Calculated properties

transition-state theory on ωB97M-V//r2SCAN+rVV10 run on amorphous SiO2 with 4.1 OH per nm², 1,2,4-triazole adsorbed, 1.45 nm² cell, gas at 10 Pa (remark: not checked against measurements; one patch of a glass that a learned potential made; the slab has a lower form) finished: log10 θ_mol,eq (fractional, non-reactive) at 250 °C = -1.7
PBE0-D3(BJ)//ωB97X-D3(BJ) run on gaseous SiF(NCO), name: fluoro(isocyanato)silicon (remark: not checked against measurements) finished: vertical ionization energy = 10.11 eV, adiabatic IE = 9.66 eV, vertical first electron affinity = 0.71 eV, adiabatic electron affinity (EA_a) = 0.92 eV, anion VDE = 1.16 eV
r2SCAN+rVV10 run on otherwise H-terminated Si(001)-(2×1), reaction F* + H* → HF(g) (recombinative desorption) at the two atoms of one dimer (Si-F and Si-H), 2.36 nm² supercell (remark: the saddle may be that of another motion; so low a frequency is only rough) finished: lower limit for the imaginary reaction-coordinate frequency of the activated complex = 33 1/cm
LAK on r2SCAN geometries run on amorphous InGaZnO4 of low density (5.24 g/cm³), O atom (bonded to 1 In and 2 Zn; 2.50 Å from the defect) at interstitial H (charge -1; as H on metal; nearest metals Zn at 1.7 Å, Zn at 1.8 Å, Zn at 2.9 Å, In at 3.0 Å and Ga at 3.6 Å) (remark: such values missed their lab check; a learned potential made the glass; usually not the lowest form at this charge; includes a lasting rearrangement of the glass) finished: ¹⁷O QCC (C_Q) = 4.50 MHz
ωB97X-D3(BJ) run on gaseous Zn(O2CH), name: (formato)zinc finished: q_Hirshfeld(Zn) = 0.39 e, Hirshfeld charge on the formato ligand = -0.39 e, integrated spin density on the Zn atom (Hirshfeld partitioning) = 0.87, Hirshfeld spin population on the formato ligand = 0.13
r2SCAN-D4//PBE0-D3(BJ) run on the gas-phase reaction Ti(OMe)3(OEt) → Ti(OH)(OMe)3 + C2H4 (remark: not checked against measurements) finished: heat of reaction at 298 K (ΔH, negative if exothermic) = 72.1 kJ mol⁻¹
ωB97M-V/SMD//B3LYP-D4 with no outer waters run on [Cu(H2PO4)(H2O)5]+ in water, octahedral, doublet, ligand bound by 1 phosphoryl O, protonated at phosphoryl O ×2; ligand, in any protonation state: phosphate finished: orbital energy of the HOMO = -10.858 eV, LUMO level (possibly a diffuse orbital) = -0.844 eV, implicit solvation energy = -379.0 kJ mol⁻¹, magnitude of the dipole moment with the center of mass as origin = 14.89 D
optB88-vdW//rev-vdW-DF2 run on Hdmpd adsorbed on Ru(10-15), Hdmpd: 2,4-dimethyl-1,3-pentadiene (remark: the same calculation in rev-vdW-DF2 missed its lab check on binding energies) finished: ΔG of adsorption at 200 °C and a pressure of 10 Pa, harmonic adsorbate model = -1.75 eV, ΔG of adsorption at 300 °C and a pressure of 10 Pa, harmonic adsorbate model = -1.45 eV, ΔG of adsorption at 400 °C and a pressure of 10 Pa, harmonic adsorbate model = -1.16 eV